Calculated properties

| Formula | System | Method | Remark | Result |
|---|---|---|---|---|
| formation of CH3CH(CH3)CH3* and RhCl2* from Rh(CH3CH(CH2)CH3)Cl2* and H* on the Al/Rh-terminated (110) facet of RhAl | - | harmonic transition-state theory on rev-vdW-DF2 | this method missed its lab check on barriers | 200 °C forward rate constant per site at unit coverages, log10(k/s⁻¹) 5.3; 300 °C forward rate constant per site at unit coverages, log10(k/s⁻¹) 6.8; 400 °C forward rate constant per site at unit coverages, log10(k/s⁻¹) 7.8; log10 of the reverse rate constant in s⁻¹ at 300 °C, per site at unit coverages 1.9 |
| the reaction SiCH3* → CH3* + Si* on Si-terminated tetragonal MoSi2(112) | - | harmonic transition-state theory on r²SCAN+rVV10//rev-vdW-DF2 | the same calculation in rev-vdW-DF2 missed its lab check on barriers; the surface itself rearranges | log10 k_fwd (s⁻¹) at 200 °C 1.1; log10 k_fwd (s⁻¹) at 300 °C 3.1; log10 k_fwd (s⁻¹) at 400 °C 4.6 |
| the reaction Mo(PF2)(PF3)3* → Mo(PF2)(PF3)2* + PF3* on Mo(110) | - | harmonic transition-state theory on rev-vdW-DF2 | this method missed its lab check on barriers; no saddle, as the path falls straight to the products | log10 k_fwd (s⁻¹) at 200 °C 10.6; log10 k_fwd (s⁻¹) at 300 °C 11.1; log10 k_fwd (s⁻¹) at 400 °C 11.5; log10 of the reverse rate constant in s⁻¹ at 300 °C, per site at unit coverages 7.7 |
| elementary step N2H4(ad) → NH2NH(ad) + H(ad) on acac-modified Ru(0001) (ligand density 1.9 nm⁻²) | 1.59 nm² cell, acac: acetylacetonate | harmonic transition-state theory on optB88-vdW//rev-vdW-DF2 | the same calculation in rev-vdW-DF2 missed its lab check on clean surfaces' barriers; the barrier may be far too high, as the path may not begin at the reactant's lowest pose | log10 k_fwd (s⁻¹) at 200 °C -0.1; log10 k_fwd (s⁻¹) at 300 °C 2.4; log10 k_fwd (s⁻¹) at 400 °C 4.1; log10 of the reverse rate constant in s⁻¹ at 300 °C, per site at unit coverages 1.8 |
| surface reaction CCHCHCC_ads → CHCC_ads + CHC_ads at the Al/Co-terminated (110) surface of CoAl | - | harmonic transition-state theory on RPBE//rev-vdW-DF2 | - | log10 k_fwd (s⁻¹) at 200 °C -6.9; log10 k_fwd (s⁻¹) at 300 °C -3.5; log10 k_fwd (s⁻¹) at 400 °C -1.1; log10 of the reverse rate constant in s⁻¹ at 300 °C, per site at unit coverages 8.1 |
| elementary step TaF4* → TaF3* + F* on the N-terminated (10-11) surface of ε-phase TaN | - | harmonic transition-state theory on optB88-vdW//rev-vdW-DF2 | the same calculation in rev-vdW-DF2 missed its lab check on barriers | log10 k_fwd (s⁻¹) at 200 °C 8.5; log10 k_fwd (s⁻¹) at 300 °C 9.4; log10 k_fwd (s⁻¹) at 400 °C 10.0; log10 of the reverse rate constant in s⁻¹ at 300 °C, per site at unit coverages 3.9 |
| reaction chd* → cyclo[CH2CHCHCHCHCH]* + H* on Al-terminated γ-TiAl(110) | chd: 1,3-cyclohexadiene | harmonic transition-state theory on optB88-vdW//rev-vdW-DF2 | the same calculation in rev-vdW-DF2 missed its lab check on barriers | log10 k_fwd (s⁻¹) at 200 °C 5.2; log10 k_fwd (s⁻¹) at 300 °C 6.4; log10 k_fwd (s⁻¹) at 400 °C 7.3; log10 of the reverse rate constant in s⁻¹ at 300 °C, per site at unit coverages 3.8; log10 of the fraction of gas-phase collisions with the surface that lead to reaction at 300 °C -3.9 |
| SiI3* dissociation to SiI2* and I* on C54-phase TiSi2(131) with mixed Si/Ti termination (indexed with a < b < c) | - | harmonic transition-state theory on optB88-vdW//rev-vdW-DF2 | the same calculation in rev-vdW-DF2 missed its lab check on barriers; the path may rise further; the barrier may be far too high, as the path may not begin at the reactant's lowest pose; only an estimate, as no saddle converged; further bonds break past the saddle | log10 k_fwd (s⁻¹) at 200 °C 8.7; log10 k_fwd (s⁻¹) at 300 °C 9.4; log10 k_fwd (s⁻¹) at 400 °C 9.8; log10 of the reverse rate constant in s⁻¹ at 300 °C, per site at unit coverages 5.7 |